Simulation summary

Formula  Case  Theory  Remark  Result
amorphous In-Ga oxide (In:Ga = 1:5)  Ga atom (bonded to 5 O; 3.66 Å from the defect) at an O vacancy holding one H (charge -1; as H on metal; the missing O was bonded to 1 In and 2 Ga; nearest metals Ga at 1.6 Å, Ga at 2.0 Å, In at 2.2 Å, Ga at 3.3 Å and Ga at 3.3 Å)  r²SCAN  such values missed their lab check; a learned potential made the glass; metals trap two of the electrons, and in HSE06 such forms are almost never as stable as charge +1  quadrupole interaction constant C_Q of the ⁷¹Ga nucleus -12.3 MHz; quadrupolar asymmetry parameter ηQ 0.04
amorphous Ga-Zn oxide (Ga:Zn = 5:1)  Ga atom (bonded to 4 O; 3.21 Å from the defect) at interstitial H (charge -1; as H on metal; nearest metals Zn at 1.6 Å, Ga at 1.8 Å, Ga at 2.7 Å, Ga at 2.8 Å and Ga at 2.8 Å)  LAK on r2SCAN geometries  such values missed their lab check; a learned potential made the glass; usually not the lowest form at this charge  quadrupole interaction constant C_Q of the ⁷¹Ga nucleus -10.7 MHz
amorphous InGaZnO_x (In/Ga/Zn molar ratio 1/4/1)  Ga atom (bonded to 4 O; 3.55 Å from the defect) at an O vacancy holding two H (charge +2; as one H on metal and a hydroxyl; the missing O was bonded to 1 In, 1 Ga and 2 Zn; nearest metals Zn at 1.9 Å, Zn at 2.0 Å, Ga at 2.2 Å, In at 2.4 Å and Ga at 3.5 Å)  r²SCAN  such values missed their lab check; a learned potential made the glass; the structure isn't a minimum in HSE06  quadrupole interaction constant C_Q of the ⁷¹Ga nucleus 24.3 MHz; quadrupolar asymmetry parameter ηQ 0.47
amorphous Ga-Zn-O with Ga:Zn = 2:1  Ga atom (bonded to 4 O at 1.83 to 1.87 Å) (the higher in coupling of 2 such), defect-free, quenched sample 3  r²SCAN  such values missed their lab check; a learned potential made the glass  quadrupole interaction constant C_Q of the ⁷¹Ga nucleus -10.3 MHz; quadrupolar asymmetry parameter ηQ 0.52
amorphous In-Ga-O with In:Ga = 1:2  Ga atom (bonded to 4 O; 3.93 Å from the defect) at an O vacancy holding one H (charge -1; as H on metal; the missing O was bonded to 1 In and 2 Ga; nearest metals Ga at 1.5 Å, In at 1.6 Å, Ga at 2.3 Å, Ga at 3.3 Å and In at 3.4 Å)  LAK on r2SCAN geometries  such values missed their lab check; a learned potential made the glass; metals trap two of the electrons, and in HSE06 such forms are almost never as stable as charge +1  quadrupole interaction constant C_Q of the ⁷¹Ga nucleus -14.2 MHz
amorphous-phase Ga₂O₃  Ga atom (bonded to 5 O; to 6 O without the defect; 2.95 Å from the defect) at interstitial H (charge -1; as a hydroxyl; nearest metals Ga at 2.3 Å, Ga at 2.5 Å, Ga at 2.7 Å, Ga at 2.8 Å and Ga at 3.0 Å)  LAK on r2SCAN geometries  such values missed their lab check; a learned potential made the glass; metals trap two of the electrons; includes a lasting rearrangement of the glass  quadrupole interaction constant C_Q of the ⁷¹Ga nucleus 11.7 MHz
amorphous InGaZnO_x (In/Ga/Zn molar ratio 2/3/1)  Ga atom (bonded to 4 O; 3.78 Å from the defect) at interstitial H (charge -1; as H on metal; nearest metals In at 1.9 Å, In at 2.0 Å, Ga at 2.7 Å, In at 3.1 Å and Zn at 3.2 Å)  LAK on r2SCAN geometries  such values missed their lab check; a learned potential made the glass; usually not the lowest form at this charge; includes a lasting rearrangement of the glass; the sign means little, as η is near 1  quadrupole interaction constant C_Q of the ⁷¹Ga nucleus -14.2 MHz
amorphous In-Ga-O with In:Ga = 1:1  Ga atom (bonded to 4 O; 3.67 Å from the defect) at an O vacancy holding one H (charge -1; as H on metal; the missing O was bonded to 2 In and 1 Ga; nearest metals Ga at 1.9 Å, In at 2.3 Å, In at 2.5 Å, In at 3.6 Å and Ga at 3.7 Å)  HSE06 on r2SCAN geometries  such values missed their lab check; a learned potential made the glass; it may ionize in a larger cell; metals trap two of the electrons, and in HSE06 such forms are almost never as stable as charge +1  quadrupole interaction constant C_Q of the ⁷¹Ga nucleus 18.7 MHz